DFT results

Within r2SCAN+rVV10, C11H17NO3 (space group P1) is found to have an electron effective mass for density of states calculations of 8.6 m₀, a 300 K effective density of conduction-band states N_C of 6.3e+20 cm^-3, an energy separation to the next conduction band of 1.12 eV, a m_h* of 7.1 m₀, a m*_DOS,h of 7.9 m₀ and a N_v at 300 K of 5.6e+20 cm^-3.
Mn2Sb3O5I3 (space group P-1) was studied in r2SCAN+U+rVV10, where its electron effective mass for density of states calculations equals 2.0 m₀, its 300 K effective density of conduction-band states N_C equals 6.8e+19 cm^-3, its energy separation to the next conduction band of the same spin equals 0.15 eV, its m_h* equals 4.8 m₀, its m*_DOS,h equals 4.8 m₀ and its N_v at 300 K equals 2.6e+20 cm^-3.
Within r2SCAN+rVV10, Ce(IO3)4 (space group P42/n) is found to have an electron effective mass for density of states calculations of 27 m₀, a 300 K effective density of conduction-band states N_C of 3.6e+21 cm^-3, an energy separation to the next conduction band of 0.00 eV, a m_h* of 3.7 m₀, a m*_DOS,h of 4.3 m₀ and a N_v at 300 K of 2.2e+20 cm^-3.
Within r2SCAN+rVV10, molybdenum sulfoselenide (MoSeS) (space group P-3m1) is found to have an electron effective mass for density of states calculations of 2.2 m₀, a 300 K effective density of conduction-band states N_C of 8e+19 cm^-3, an energy separation to the next conduction band of 0.53 eV, a m_h* of 1.0 m₀, a m*_DOS,h of 1.0 m₀ and a N_v at 300 K of 2.7e+19 cm^-3.
Ca3Ta2O8 (space group Cmce) was studied in r²SCAN, where its electron effective mass for density of states calculations equals 0.53 m₀, its 300 K effective density of conduction-band states N_C equals 9.7e+18 cm^-3, its energy separation to the next conduction band equals 0.30 eV, its m_h* equals 5.1 m₀, its m*_DOS,h equals 5.1 m₀ and its N_v at 300 K equals 2.9e+20 cm^-3.
Within r²SCAN, NbAsO4 (space group P-1) is found to have an electron effective mass for density of states calculations of 2.8 m₀, a 300 K effective density of conduction-band states N_C of 1.2e+20 cm^-3, an energy separation to the next conduction band of 0.03 eV, a m_h* of 2.4 m₀, a m*_DOS,h of 2.7 m₀ and a N_v at 300 K of 1.1e+20 cm^-3.
Within r²SCAN, Rb3Na2ReO6 (space group C2/m) is found to have an electron effective mass for density of states calculations of 4.4 m₀, a 300 K effective density of conduction-band states N_C of 2.3e+20 cm^-3, an energy separation to the next conduction band of 0.23 eV, a m_h* of 6.1 m₀, a m*_DOS,h of 12 m₀ and a N_v at 300 K of 1e+21 cm^-3.
Within r2SCAN+rVV10, PbMg3Cl8 (space group R-3m) is found to have an electron effective mass for density of states calculations of 1.5 m₀, a 300 K effective density of conduction-band states N_C of 4.8e+19 cm^-3, an energy separation to the next conduction band of 0.54 eV, a m_h* of 1.7 m₀, a m*_DOS,h of 7.4 m₀ and a N_v at 300 K of 5.1e+20 cm^-3.
Ag2Ta2(P2O7)3 (space group P63/m) was studied in r²SCAN, where its electron effective mass for density of states calculations equals 1.9 m₀, its 300 K effective density of conduction-band states N_C equals 6.5e+19 cm^-3, its energy separation to the next conduction band equals 0.00 eV, its m*_DOS,h equals 42 m₀, its N_v at 300 K equals 6.8e+21 cm^-3 and its energy separation between the two highest valence bands equals 0.00 eV.
Within r²SCAN, Ba4YNp3O12 (space group C2/m) is found to have an electron effective mass for density of states calculations of 11 m₀, a 300 K effective density of conduction-band states N_C of 8.6e+20 cm^-3, an energy separation to the next conduction band of the same spin of 0.00 eV, an energy of the opposite-spin conduction band minimum above the CBM of 0.48 eV, a m_h* of 18 m₀ and a m*_DOS,h of 9.3 m₀.
Within r2SCAN+rVV10, K3Pr2TmTe6 (space group C2/m) is found to have an electron effective mass for density of states calculations of 1.4 m₀, a 300 K effective density of conduction-band states N_C of 4e+19 cm^-3, an energy separation to the next conduction band of 0.16 eV, a m_h* of 0.55 m₀, a m*_DOS,h of 0.98 m₀ and a N_v at 300 K of 2.4e+19 cm^-3.
Within r²SCAN, K2PtRh2O6 (space group C2/m) is found to have an electron effective mass for density of states calculations of 4.3 m₀, a 300 K effective density of conduction-band states N_C of 2.2e+20 cm^-3, an energy separation to the next conduction band of 0.00 eV, a m_h* of 7.0 m₀, a m*_DOS,h of 18 m₀ and a N_v at 300 K of 2e+21 cm^-3.